Simulation summary

[PBEsol] Fe2Co4Si3Ge (Pmm2): formation energy = -0.38 eV atom⁻¹
[LDA] intermetallic YGa4Al (No. 51), neutral Al-on-Ga antisite defect (next to 1 Al, 8 Ga and 3 Y), 48-atom host supercell, chemical potentials taken from the elemental phases (remark: doubtful: it includes the strain energy of another functional's geometry): E_form = 0.09 eV
[HSE06] monoclinic zirconium molybdate (No. 15), Ta at the Zr position, site fraction 1/4 (remark: doubtful: it includes the strain energy of another functional's geometry): substitution energy E_sub = 2.79 eV
[SCAN+rVV10] Ga2V2O7 (C2/m), (110) surface, 14.6 Å film (remark: doubtful: it includes the strain energy of another functional's geometry): surface energy = 0.96 J/m^2